Calculated properties

When the (010) surface of CoCu7 (P21/m) (5.0 Å film) is calculated with HSE06 hybrid DFT (remark: doubtful: it includes the strain energy of another functional's geometry), the surface energy is 1.6 J/m2.

When the (110) surface of half-Heusler TiIrAs (F-43m) (10.4 Å film) is calculated with MACE-MPA-0 (machine-learned potential), the surface energy is 1.6 J/m2.